Within DFT-r2SCAN, a neutral selenium-site vacancy (VSe) (site 1 of 6) in Cd7Se6Te (space group No. 160) (42 atoms per supercell, pure elements as reference) is found to have a formation energy of 2.98 eV. Within PET-OMat-S (machine-learned potential), a neutral nickel-site vacancy (VNi) in Al3Ag2Ni (space group No. 187) (24 atoms per supercell, pure elements as reference) is found to have a formation energy of 1.16 eV. A neutral oxygen-site vacancy (VO) (next to 2 Cu and 1 Hf) in HfInCuO4 (space group No. 26) (28 atoms per supercell, pure elements as reference) was studied in DFT-PBEsol, where its formation energy equals 3.51 eV. Within DFT-HSE06, a neutral phosphorus-site vacancy (VP) (site 2 of 2) in In2PAs (space group No. 9) (32 atoms per supercell, pure elements as reference) (remark: doubtful: it includes the strain energy of another functional's geometry) is found to have a formation energy of 2.92 eV. Within DFT-r2SCAN, a neutral bromine-site vacancy (VBr) (site 2 of 2) in MnAgBr3 (space group No. 12) (30 atoms per supercell, pure elements as reference) (remark: doubtful: it includes the strain energy of another functional's geometry) is found to have a formation energy of 3.25 eV. Within optPBE-vdW, a neutral gold-site vacancy (VAu) (site 3 of 3) in CuAg6Au5 (space group No. 71) (36 atoms per supercell, pure elements as reference) (remark: doubtful: it includes the strain energy of another functional's geometry) is found to have a formation energy of 0.81 eV. Within DFT-r2SCAN, a neutral interstitial carbon atom (C_i) in PtRu6 (space group No. 12) (Ru-rich limit, 35-atom supercell) is found to have a formation energy of 0.32 eV. A neutral Sc vacancy (site 1 of 2) in ScAuGa (space group P-6m2) (36-atom cell, from the pure elements) was studied in DFT-r2SCAN (remark: doubtful), where its formation energy equals 2.70 eV. A neutral selenium-site vacancy (VSe) in MoW3S6Se2 (space group No. 187) (36 atoms per supercell, pure elements as reference) was studied in DFT (LDA) (remark: doubtful: it includes the strain energy of another functional's geometry), where its formation energy equals 2.89 eV. A neutral interstitial carbon atom (C_i) in Al2W3NbN6 (space group No. 1) (36 atoms per supercell, pure elements as reference) was studied in DFT-HSE06 (remark: doubtful: it includes the strain energy of another functional's geometry), where its formation energy equals 0.92 eV. Within SOGGA, a neutral palladium-site vacancy (VPd) (next to 2 As) in Pd8PtAs2 (space group No. 2) (33 atoms per supercell, pure elements as reference) (remark: doubtful: it includes the strain energy of another functional's geometry) is found to have a formation energy of 1.40 eV. A neutral indium-site vacancy (VIn) in Al2InScN4 (space group No. 156) (32 atoms per supercell, pure elements as reference) was studied in DFT (LDA) (remark: doubtful: it includes the strain energy of another functional's geometry), where its formation energy equals 6.51 eV. Within DFT-r2SCAN, a neutral Sn vacancy in La5Ag2Sn (space group I4/mcm) (32-atom cell, from the pure elements) is found to have a formation energy of 3.13 eV. Within r2SCAN+SOC, a neutral barium-site vacancy (VBa) (15-fold site) in Ga2Ba3 (space group No. 127) (Ba-rich limit, 40-atom supercell) (remark: doubtful: it includes the strain energy of another functional's geometry) is found to have a formation energy of 1.68 eV. Within DFT-PBEsol, neutral antisite yttrium on the calcium sublattice (YCa) (site 1 of 2) in YCa2SrSe4 (space group No. 10) (32 atoms per supercell, pure elements as reference) is found to have a formation energy of 0.50 eV. A neutral scandium-site vacancy (VSc) in ScAsS (space group No. 129) (48 atoms per supercell, pure elements as reference) was studied in DFT-r2SCAN (remark: doubtful), where its formation energy equals 6.62 eV.